Calculated properties

| Crystal | Space group | System | Method | CBM depth below vacuum [eV] |
|---|---|---|---|---|
| NbSe2Br2 | C2/m | ultrathin sheet, 2 monolayers | r2SCAN+D3(BJ) | 4.16 |